| Formula | Space group | System | Method | Remark | Initial-state B 1s core-level binding-energy shift relative to the perfect crystal, averaged over 3 atoms 2.6 Å from the defect center [eV] | Initial-state B 1s core-level binding-energy shift relative to the perfect crystal, averaged over 4 atoms 3.6 Å from the defect center [eV] |
|---|---|---|---|---|---|---|
| cubic BAs | F-43m | Si on B's site next to interstitial H, charge 0 | DFT (r2SCAN) | such values missed their lab check, which had only other elements; one k-point can split like atoms by about 0.3 eV | 0.05 | 0.04 |